rev-vdW-DF2 run on the reaction SiH3CH3* → CH3* + SiH3* on Co/Si-terminated CoSi(100) precovered with 1.9 (EtCp) per nm², 1.56 nm² cell (remark: this method missed its lab check on clean surfaces' barriers) finished: E_TS − E(separately adsorbed products) = 1.11 eV, E_TS relative to the gas-phase reactant = -0.22 eV
r2SCAN+rVV10 run on La-doped t-HfO2 (P42/nmc, 12.5% cation substitution, 3.12% of O sites vacant for charge compensation, dopants filling successive cation planes normal to the polar-phase c axis), σ = 0, Hf28La4O62 supercell (remark: not checked against measurements; the tetragonal cell is distorted, and is tetragonal only on average; the cell is held, and may deform if free; the atoms moved further after the cell was relaxed, which leaves some stress) finished: orientationally averaged ε_∞ = 4.69
optB88-vdW//rev-vdW-DF2 run on the reaction Si3H8* → SiH3SiHSiH3* + H* on Si-terminated tetragonal WSi2(112) precovered with 12.9 O per nm², 1.24 nm² cell (remark: the same calculation in rev-vdW-DF2 missed its lab check on clean surfaces' barriers; the surface itself rearranges; may include a further rebuilding of the surface) finished: E_TS − E(separately adsorbed products) = 1.48 eV, E_TS relative to the gas-phase reactant = 0.34 eV
binary-encounter-Bethe (BEB) theory on Hartree-Fock orbitals with an ωB97M-V threshold run on gaseous BeH2, name: beryllium dihydride (remark: this method missed its lab check) finished: maximum total ionisation cross section by electron impact = 3.01 Å²
HSE06 on r2SCAN geometries run on amorphous In-Ga-Zn oxide (In:Ga:Zn = 3:2:1), O atom (bonded to 2 In and 1 Ga; 2.85 Å from the defect) at an O vacancy holding one H (charge +1; as H on metal; the missing O was bonded to 1 In, 1 Ga and 2 Zn; nearest metals Ga at 1.9 Å, Zn at 2.3 Å, In at 2.5 Å, Zn at 2.6 Å and Ga at 3.2 Å) (remark: such values missed their lab check; a learned potential made the glass; includes a lasting rearrangement of the glass) finished: ¹⁷O quadrupole coupling constant (C_Q) = 5.56 MHz
DD-PBE0 on HSE06 geometries run on monoclinic HfO2 (space group P21/c), iridium in an interstitial position (Ir_i), charge 0, spin 1/2, about C1 symmetry, nucleus: Ir with 4 O at 2.07 to 2.47 Å and 4 Hf at 2.51 to 2.83 Å, part of the defect and with the most spin (remark: transition-metal guests' couplings missed their lab check; this charge is never the stable one; the orbital term is left out, and may be large; the isotropic part lacks core polarization) finished: anisotropic ¹⁹³Ir hyperfine constant b (A∥ = a + 2b) = -14.9 MHz
PBEsol+SOC + Landauer transport run on F-decorated asymmetric Σ75 (3 -4 0)/(2 -11 10) GB (52.2°) in fcc Ir, lowest-energy configuration from the search, coverage 3.61 nm⁻² (remark: the same calculation in r2SCAN missed its lab check on pure metals' clean boundaries; the solute changed the boundary's structure) finished: RA_doped − RA_clean = 0.124 fΩ m², ASR (area-specific resistance) = 0.736 fΩ m², mean reflection coefficient for electrons arriving from the (3 -4 0) grain = 59.0 %, mean reflection coefficient for electrons arriving from the (2 -11 10) grain = 58.5 %, area-normalised Landauer conductance, G/A = 0.7982 ×10¹⁵ S/m²
PBEsol on r2SCAN geometries run on Ag substituting for Ta in amorphous Ni50Ta50, averaged over the different sites (remark: not checked against measurements; a learned potential made the glass; only 2 sites gave a value; sites were chosen for an easy hop of the host's atom) finished: binding energy with an adjacent tantalum vacancy, positive when binding is favorable = 0.12 eV, E_m (hop into adjacent Ta vacancy) = 0.18 eV
PBEsol on r2SCAN geometries run on pair of Pt(111) electrodes separated by amorphous HfO2, H on O's site (1.9 Å into the amorphous HfO2 from the electrode's outer plane; nearest its centre are H at 0.0 Å, O at 1.0 Å and Pt at 2.1 Å) in a stack (remark: atoms' shifts narrowly missed their lab check; one small model of the interface; the stack has a lower, rebuilt form; includes a wider rearrangement of the stack; atoms move off their sites) finished: initial-state O 1s binding energy shift due to the defect, for a single atom 1.0 Å from the defect centre = 0.79 eV, initial-state Pt 4f binding energy shift due to the defect, for a single atom 2.1 Å from the defect centre = 0.12 eV, initial-state O 1s binding energy shift due to the defect, for a single atom 2.6 Å from the defect centre = 0.17 eV, initial-state contribution to the defect-induced Hf 4f binding-energy shift ΔE_B of an individual atom 2.6 Å from the defect center (algebraically lower of 2 distinct shifts at that distance) = 0.05 eV, initial-state ΔBE(Hf 4f) due to the defect (single atom, higher ΔBE of 2 site types 2.6 Å from defect center) = 0.42 eV, initial-state O 1s binding energy shift due to the defect, for a single atom 2.8 Å from the defect centre = 0.04 eV
PBEsol on r2SCAN+rVV10 geometries run on Pca2_1 Hf0.5Zr0.5O2 (010) slab in vacuum (7 cation layers), c-axis polarization, alternating hafnium and zirconium planes, uncovered surfaces (remark: not checked against measurements) finished: surface formation energy (mean of both faces) = 1.86 J/m2, energy difference E − E_m (m: bulk monoclinic P21/c phase) = 496.7 meV per cation, abs. face-to-face vacuum-level offset = 0.19 eV
DD-r2SCAN + one-dimensional multiphonon theory with HSE06 coupling run on rutile GeO2 (space group P42/mnm), Mo on Ge's site, net spin 2 μB at charge 0 and 3 μB at charge -1 (remark: other routes probably dominate; such values missed their lab check badly, and real capture can be far faster) finished: σ_n(T = 300 K) for direct multiphonon capture of an electron at a defect of charge 0 = 1.1e-22 cm²
rev-vdW-DF2 run on CH3/CoSi2(111) (Si termination, PF3 precoverage 1.8 nm⁻²), 1.12 nm² of surface per periodic cell finished: shortest adsorbate-to-substrate C–Si bond distance = 1.90 Å, C–H bond length in the adsorbate = 1.10 Å
DFT (r2SCAN) run on zinc-blende InP (space group F-43m), N on P's site next to S on P's site, charge +1, Cs symmetry finished: mean N–In distance over 4 neighbors of the defect N atom in a 64-site cell with one k-point = 2.257 Å, net μ_spin = 0 Bohr magnetons
r2SCAN+rVV10//rev-vdW-DF2 run on reaction Ru(cod)(CO)3* → Ru(cod)(CO)2* + CO* on Ru(0001) precovered with 1.3 cod per nm², 1.59 nm² cell, cod: 1,5-cyclooctadiene (remark: the same calculation in rev-vdW-DF2 missed its lab check on clean surfaces' barriers; no saddle, as the path falls straight to the products) finished: peak energy of the proposed reaction pathway with respect to the gaseous reactant = -4.75 eV
optB88-vdW//rev-vdW-DF2 run on MoI4* + H* → MoI3* + HI* at the Si-terminated (110) facet of Mo3Si with 14.8 H per nm² already preadsorbed, 1.35 nm² of surface per periodic cell (remark: the same calculation in rev-vdW-DF2 missed its lab check on clean surfaces' barriers; the layer rearranges into a higher form than its reference, and a lower one may exist; an adsorbed state may be short-lived; the barrier may be far too high, as the path may not begin at the reactant's lowest pose; only an estimate, as no saddle converged) finished: barrier height from the separately adsorbed reactants = 2.54 eV
r2SCAN ΔSCF on HSE06 geometries run on SiO2 on Si0.75Ge0.25(001) strained to Si, Ge atom (bonded to 4 Si at 2.41 to 2.70 Å; 2.1 Å from the defect's centre; 7.4 Å into the Si0.75Ge0.25 from the interface) at a Ge vacancy (charge -2; 6.3 Å into the Si0.75Ge0.25 from the interface) in a stack (remark: atoms' shifts narrowly missed their lab check; one small model of the interface; the alloy is an ordered stand-in) finished: change in the same atom's Ge 2p binding energy on introducing the defect = -1.08 eV
HSE06-D3(BJ)//r2SCAN+rVV10 run on otherwise clean 2×1-reconstructed Si(001) surface, reaction CH3* + H* → CH4(g) (recombinative desorption) at facing atoms of two dimer rows (Si-CH3 and Ge-H), calculated in a cell of 2.36 square nanometers (remark: not checked against measurements; a bare dimer is flat rather than buckled in some state; a structure isn't fully relaxed; includes a rearrangement after desorption) finished: E_des of the gas-phase product = -0.40 eV
DFT (r2SCAN) run on single Ni impurity in phosphosilicate glass at 1 P : 8 Si, q = +1, cell-to-cell mean (remark: not checked against measurements; the glass is a bond-switching model) finished: E_m for migration 10 Å away from the lowest-energy site = 1.19 eV
hybrid DFT (HSE06) run on substitutional S replacing the dangling-bond N of the Ga3 back-bonded site near a SiO2–polar GaN interface, 1.1 Å inside GaN from interface 2, SiO2/GaN on the (000-1) N face (remark: one site in one model; the defect moves or rebonds away from this site) finished: spin-only total magnetic moment of the supercell, charge state +2 = 0.00 Bohr magnetons, nearest-neighbour distance of the S atom (S–O), q = +2 = 1.595 Å, IAO atomic charge of S for the defect in charge state +2 = 0.51 e
DFT (r2SCAN) run on W substituting for Al at the coincidence interface of RuAl(110) with O-terminated α-quartz SiO2(0001), substituting on the most compressed Al site, one solute atom per 1.26 nm², matched at 10:6 surface cells, rotated by 0°, SiO2 strained by 1.1% and -1% (remark: not checked against measurements; an idealized interface, with no sites tried inside the SiO2; the partner has distorted; may not be fully relaxed; the host has moments that may be an artifact; the interface was relaxed in a higher electronic state) finished: impurity segregation energy with respect to a substitutional lattice site in bulk RuAl (negative if bound) = 1.63 eV
HSE06 on r2SCAN geometries run on amorphous 1:2:1 indium-gallium-zinc oxide, O atom (bonded to 2 Ga and 2 Zn; 3.94 Å from the defect) at interstitial H (charge -1; as H on metal; nearest metals Ga at 1.6 Å, Zn at 2.1 Å, In at 2.8 Å, Zn at 3.0 Å and Zn at 3.2 Å) (remark: such values missed their lab check; a learned potential made the glass; usually not the lowest form at this charge) finished: ¹⁷O quadrupole coupling constant (C_Q) = 1.69 MHz
ωB97X-D3(BJ) run on the transition state of the gas-phase ligand exchange Ta((CH3)3CN)(N(CH3)2)3 + Al(CH3)3 → Ta((CH3)3CN)(N(CH3)2)2(CH3) + Al(N(CH3)2)(CH3)2, singlet path finished: unsigned imaginary frequency ν_i = 134 cm⁻¹, Ta···Al separation in the additional bonding contact between the reactants = 2.72 Å, MBO of the extra Ta–Al bond between the two reactants = 0.17, N···Al separation in the additional bonding contact between the reactants = 1.98 Å, MBO of the extra N–Al bond between the two reactants = 0.59, sum of Hirshfeld charges on the atoms of the first reactant = 0.16 e
r2SCAN+rVV10 run on perovskite cell of 8 PbTiO3 units with 2 of its titanium atoms replaced by zirconium, one SQS supercell, lattice and ions fully relaxed (remark: not checked against measurements; functionals give different forms of the perovskite cell) finished: energy measured from the phase-separated perovskites 0.75 PbTiO3 + 0.25 PbZrO3 = 27.8 meV per formula unit
harmonic transition-state theory on RPBE//rev-vdW-DF2 run on reaction NiCp(NO)* → Ni(Cp)* + NO* on Ni/Si-terminated NiSi(111) precovered with 2.6 Si per nm², 1.16 nm² of surface per periodic cell (remark: an adsorbed state may be short-lived; may be too fast, as any rise to the separated fragments isn't counted) finished: lg(k_fwd/s⁻¹) at 200 °C = 12.5, lg(k_fwd/s⁻¹) at 300 °C = 12.6, lg(k_fwd/s⁻¹) at 400 °C = 12.6